With r2SCAN+rVV10, we obtain for salesite (Cu(IO3)(OH)) (calculated at 300 K) a lattice thermal conductivity within one 100 nm grain (a) of 2.4 W/(m K), a lattice thermal conductivity within one 100 nm grain (b) of 4.1 W/(m K) and a lattice thermal conductivity within one 100 nm grain (c) of 1.5 W/(m K).